{"compound": "Ga2S2Te", "space_group": "I41md", "system": "W substituting for Ga, 1 in 16", "method": "DFT-r2SCAN", "remark": "doubtful: a missing or small moment may come from starting with too little spin, or none", "net magnetic moment of the simulation cell (spin only) [μB]": 1, "largest local magnetic moment (spin contribution) [μB]": 0.550}